Simulation summary

1. A15 Cr3Ge, Pd-on-Ge substitution (Pd_Ge), 25% Pd doping: PBEsol+DMFT maximum long-time d-shell magnetic moment in the paramagnetic phase 0.203 μ_B, largest equal-time local magnetic moment of any d shell 1.993 μ_B